Simulation summary

Task: estimate the r²SCAN+rVV10 result for Hf-Ti-Si-Y-O glass (cation ratio Hf:Ti:Si:Y = 58:21:11:10) (remark: a learned potential made the glass).
Answer: high-frequency dielectric constant 4.25 and static dielectric constant ε0 19.5

Q: What does r²SCAN+rVV10 give for an amorphous solid of 81.5% SiO2, 18.5% Na2O by moles (remark: a learned potential made the glass)?
A: The high-frequency dielectric constant is 2.21 and the static dielectric constant ε0 is 5.23.

Q: What does r²SCAN+rVV10 give for amorphous Zn64Sn36 oxide (remark: a learned potential made the glass)?
A: The high-frequency dielectric constant is 4.36 and the static dielectric constant ε0 is 15.8.

Task: estimate the r²SCAN+rVV10 result for Se-Te-Ge-Sb glass (29 at.% Te, 27 at.% Ge and 10 at.% Sb, balance Se) (remark: a learned potential made the glass).
Answer: high-frequency dielectric constant 11.6 and static dielectric constant ε0 20.8

Q: What does r²SCAN+rVV10 give for La-Hf-Pb-O glass (cation ratio La:Hf:Pb = 50:40:10) (remark: a learned potential made the glass)?
A: The high-frequency dielectric constant is 4.39 and the static dielectric constant ε0 is 24.6.

Task: estimate the r²SCAN+rVV10 result for (Hf0.74Si0.26)O2 glass (remark: a learned potential made the glass).
Answer: high-frequency dielectric constant 3.67 and static dielectric constant ε0 13.5

Task: estimate the r²SCAN+rVV10 result for Si27.9Al12.5O29.8N29.8 glass (remark: a learned potential made the glass).
Answer: high-frequency dielectric constant 3.32 and static dielectric constant ε0 7.70

Task: estimate the r²SCAN+rVV10 result for Ti-Ta-La-O glass (cation ratio Ti:Ta:La = 63:24:13) (remark: a learned potential made the glass).
Answer: high-frequency dielectric constant 5.04 and static dielectric constant ε0 24.9

Q: What does r²SCAN+rVV10 give for Sn-Zn-Hf-Ge-O glass (cation ratio Sn:Zn:Hf:Ge = 68:14:12:6) (remark: a learned potential made the glass)?
A: The high-frequency dielectric constant is 4.19 and the static dielectric constant ε0 is 14.7.

Task: estimate the r²SCAN+rVV10 result for amorphous Al50Si50 oxynitride with 7% N (remark: a learned potential made the glass).
Answer: high-frequency dielectric constant 2.59 and static dielectric constant ε0 6.54

Q: What does r²SCAN+rVV10 give for amorphous Hf48Ba40Ti12 oxide (remark: a learned potential made the glass)?
A: The high-frequency dielectric constant is 3.81 and the static dielectric constant ε0 is 16.5.

Q: What does r²SCAN+rVV10 give for HZO glass (Hf:Zr = 78:22) (remark: a learned potential made the glass)?
A: The high-frequency dielectric constant is 4.48 and the static dielectric constant ε0 is 20.6.

Task: estimate the r²SCAN+rVV10 result for Al-Si-Hf-O glass (cation ratio Al:Si:Hf = 47:33:20) (remark: a learned potential made the glass).
Answer: high-frequency dielectric constant 2.92 and static dielectric constant ε0 8.54

Task: estimate the r²SCAN+rVV10 result for amorphous Pb40Te60 oxide (remark: a learned potential made the glass).
Answer: high-frequency dielectric constant 4.62 and static dielectric constant ε0 25.2

Q: What does r²SCAN+rVV10 give for Si-P-B-O glass (cation ratio Si:P:B = 50:26:24) (remark: a learned potential made the glass; the cells have voids)?
A: The high-frequency dielectric constant is 2.21 and the static dielectric constant ε0 is 4.09.

Task: estimate the r²SCAN+rVV10 result for Si-La-O glass (cation ratio Si:La = 72:28) (remark: a learned potential made the glass).
Answer: high-frequency dielectric constant 2.76 and static dielectric constant ε0 8.97

Q: What does r²SCAN+rVV10 give for Zn-Si-Ga-O glass (cation ratio Zn:Si:Ga = 66:22:12) (remark: a learned potential made the glass)?
A: The high-frequency dielectric constant is 3.35 and the static dielectric constant ε0 is 9.70.

Q: What does r²SCAN+rVV10 give for Te-As-Se-Sb glass (28 at.% As, 14 at.% Se and 6 at.% Sb, balance Te) (remark: a learned potential made the glass)?
A: The high-frequency dielectric constant is 14.4 and the static dielectric constant ε0 is 30.1.

Task: estimate the r²SCAN+rVV10 result for amorphous Zr50Hf30La20 oxynitride with 15% N (remark: a learned potential made the glass).
Answer: high-frequency dielectric constant 4.97 and static dielectric constant ε0 23.8

Task: estimate the r²SCAN+rVV10 result for Si:H glass (46 at.% H, 1.951 g/cc) (remark: a learned potential made the glass).
Answer: high-frequency dielectric constant 8.62 and static dielectric constant ε0 10.6

Q: What does r²SCAN+rVV10 give for amorphous Si82Al18 oxynitride with 23% N (remark: a learned potential made the glass)?
A: The high-frequency dielectric constant is 2.64 and the static dielectric constant ε0 is 5.54.

Q: What does r²SCAN+rVV10 give for Ge2As3Te5 glass (remark: a learned potential made the glass)?
A: The high-frequency dielectric constant is 15.3 and the static dielectric constant ε0 is 24.6.

Q: What does r²SCAN+rVV10 give for amorphous In35Zn25Ge21Sn19 oxide (remark: a learned potential made the glass)?
A: The high-frequency dielectric constant is 4.09 and the static dielectric constant ε0 is 13.9.

Q: What does r²SCAN+rVV10 give for Ta-Si-O glass (cation ratio Ta:Si = 74:26) (remark: a learned potential made the glass)?
A: The high-frequency dielectric constant is 3.52 and the static dielectric constant ε0 is 12.3.